Simulation summary

Task: estimate the r2SCAN result for BiIn7V8O28 (C2).
Answer: ρ 5.20 g/cc, E_compound − E_competing phases 31 meV atom⁻¹ and cohesive energy per atom 5.32 eV/atom

Task: estimate the r2SCAN result for orthorhombic Mg16Sr7TlO24 (Fmmm, #69).
Answer: calculated band gap 0.42 eV

Q: What does r2SCAN give for the (102) surface of Ba2CoSi2O7 (P-421m)?
A: The γ_surf is 0.94 J m-2.

Q: What does r2SCAN+U give for triclinic Cr7P6O24 (P-1, #2)?
A: The ρ is 3.83 g/cc and the E_compound − E_competing phases is 9 meV atom⁻¹.